compound & space group & case & functional & remark & surface energy γ [J/m2] \\
\hline
Cu$_{2}$BeSiS$_{4}$ & I-42m & (1 0 1) slab & r2SCAN & - & 0.6 \\
monoclinic zinc tungsten oxide & - & (0 1 0) slab & r²SCAN+rVV10 & - & 0.7 \\
La$_{2}$Sc$_{2}$O & P-3m1 & (01-13) slab & r2SCAN & - & 0.7 \\
TaWB & Cmcm & (1 5 1) slab & r2SCAN & - & 3.7 \\
Sc$_{2}$CoIn$_{8}$ & P4/mmm & (1 0 1) slab, no spin & r2SCAN & - & 0.9 \\
Ba2W2N5 & C2/m & (110) surface & r²SCAN+rVV10 & - & 1.0 \\
AlSiTe$_{3}$ & P-31m & (10-13) slab & r²SCAN+rVV10 & - & 0.2 \\
W$_{2}$Mo$_{3}$Si$_{3}$ & Ibam & (1 0 1) slab & r2SCAN & - & 2.4 \\
SrPd$_{2}$Au$_{4}$ & I4/mmm & (1 1 2) slab & r2SCAN & - & 1.0 \\
VSb$_{3}$O$_{7}$ & P-1 & (1 1 2) slab & r²SCAN+rVV10 & perhaps lowered by a distortion & 0.5 \\
La2ZnRhO6 & P21/c & (011) surface & r2SCAN & - & 1.3 \\
thortveitite-type lutetium disilicate & - & (2 0 -1) slab & r2SCAN & - & 1.3 \\